HfSn2Se6 (P-31m), sheet, 3 layers by HSE12s -> computed direct gap Eg,dir 1.221 eV
Cr3Si-type Nb₃Al, tungsten on the aluminum site (WAl), substituted fraction x = 1/8 by r2SCAN+SOC -> substitutional energy 0.30 eV
SrLa3Zn2 (P4/mmm), Cu substituting for Zn, 1 in 8 by r2SCAN -> spin polarization near the Fermi level 5.55 %
intermetallic Ca₂RhAl₃(101̄0) (#194), 9.6 Å thick film by HSE12s -> D(E) averaged from about 0.2 eV below to about 0.2 eV above EF 0.442 states/eV per atom
strontium lead oxide (Sr₄PbO₆) (#167) by r2SCAN -> computed band gap 2.54 eV
L10 AuCu (P4/mmm), Ga substituting for Cu, 1 in 16 by BEEF-vdW -> D(E) averaged from about 0.4 eV below to about 0.4 eV above EF 0.296 states/eV per atom
AlGaGe2Se2 (P2/m) by r2SCAN+rVV10 -> direction-averaged hole mass mh (harmonic mean) 0.193 m_0, enthalpy of mixing ΔH_mix from the R3̄m end members GaGeSe and AlGeSe -3.408 meV atom⁻¹
La2CuSi2 (C2/m), (010) surface, 8.4 Å film by HSE06 (remark: doubtful: it includes the strain energy of another functional's geometry) -> surface energy per unit area 1.27 J m-2
InGa₃PAs₃(010) (#1), 8.1 Å thick film by optPBE-vdW -> VBM depth below vacuum 5.20 eV
intermetallic TiAl₅ (#65), neutral titanium vacancy (VTi), Al-rich limit, 36-atom supercell by LDA (remark: doubtful: it includes the strain energy of another functional's geometry) -> E_f 0.17 eV
Sn₂GeSi(010) (#11), 6.4-Å-thick slab passivated with hydrogen by WC -> CBM depth below vacuum 3.32 eV
scandium iridium boride (Sc₂Ir₆B) (#225) by PET-OMat-S (machine-learned potential) -> isotropic aggregate VP 5.121 km/s, transverse acoustic velocity vT in polycrystalline form 2.857 km/s, elastic Debye temperature θD 387.8 K
TiRh4ZnInGa (I-4m2) by PET-MAD-S 1.6 (machine-learned potential) -> formation enthalpy -0.72 eV atom⁻¹
Tl₅Cl₃Br₂ (#12) by r2SCAN (remark: doubtful) -> average electron effective mass 0.33 m_0
HfZrNb₃MoN₆ (#38) by PET-OMAD-S (machine-learned potential) -> GH 146.7 GPa, Young's modulus (Voigt–Reuss–Hill average) 374.3 GPa, highest Γ-point phonon frequency of the simulation cell 640.8 cm^-1, enthalpy of mixing ΔH_mix from the Amm2 end members Hf₂Nb₃MoN₆ and Zr₂Nb₃MoN₆ 1.642 meV atom⁻¹, Poisson's ratio νH in the Hill approximation 0.275, isotropic aggregate VP 7.081 km/s
cadmium mercury sulfide (Cd₃HgS₄) (#221) by PBEsol (remark: doubtful) -> imaginary refractive index (589 nm) 0.289
sodium tin bromide (NaSnBr₃) (#36), sheet, 1-layer slab by PET-OMat-S (machine-learned potential) (remark: doubtful: it includes the strain energy of another functional's geometry) -> formation enthalpy -1.21 eV atom⁻¹
strontium gold germanide (Sr₃Au₂Ge₂) (#12), (001)-oriented surface, 14.5 Å thick film by r2SCAN -> nearest-neighbor distance averaged over all atoms 2.831 angstrom, slab thickness between the outermost nuclei 12.77 angstrom, minimum interatomic distance 2.476 angstrom
intermetallic TiCoSn (#194), neutral cobalt vacancy (VCo), 36-atom simulation cell, with respect to the elemental phases by HSE06 (remark: doubtful: it includes the strain energy of another functional's geometry) -> E_f -0.15 eV
Rb₂NaNbOF₅ (#107), neutral fluorine vacancy (VF) (2-fold site), supercell size: 30 atoms by r2SCAN (remark: doubtful: the average over energy may be far from the value at the Fermi level itself, and can even change the other way) -> D(E) averaged from about 0.4 eV below to about 0.4 eV above EF 0.302 states/eV per atom
pyrite-type SiN₂(110), 6.3 Å thick film by PBEsol -> computed band gap 0.41 eV
V2RhPd2 (I4/mmm), (001) surface, 9.4 Å film by r2SCAN -> computed band gap 0.00 eV
intermetallic Ni₃Al₃Ga (#166) by LDA (VWN) -> D(E) averaged from about 0.4 eV below to about 0.4 eV above EF 0.438 states/eV per atom
rutile TiO₂(110), 9.8 Å thick film by SCAN (remark: doubtful: it includes the strain energy of another functional's geometry) -> surface energy per unit area 1.02 J m-2 [experimental value: TiO2 (rutile, P42/mnm): mean surface energy 2.2 J/m² (surface enthalpy)]